First-principles data

Compound & Space group & Functional & Highest thickness-shear piezoelectric coupling K² [%] & Largest effective e31 of a substrate-clamped film [C/m²] & Maximum harvesting FOM (e31,f)²/(ε_0ε_r) [GPa] \\
\hline
HfZr2Ni4Sb4 & I-42m & r2SCAN meta-GGA & 0.0 & 0.03 & 0.01 \\
MnNa₆S₄ & P6₃mc & r2SCAN and HSE06 & 4.0 & 0.28 & 1.1 \\
GeIO₆Rb & P312 & r2SCAN meta-GGA & 0.0 & 0.03 & 0.01 \\
Al₄CuInSe₈ & C2 & r2SCAN meta-GGA & 0.7 & 0.18 & 0.4 \\
high-pressure orthorhombic iron tetraphosphide & - & r2SCAN meta-GGA & 0.3 & 0.35 & 0.62 \\
lithium metaborate & I4̄2d & r2SCAN meta-GGA & 4.1 & 1.22 & 17.0 \\
magnesium telluromolybdate & P2₁2₁2 & r2SCAN+rVV10 and r2SCAN & 0.1 & 0.12 & 0.1 \\
SrGaPO & P63mc & r2SCAN meta-GGA & 5.0 & 0.47 & 2.2 \\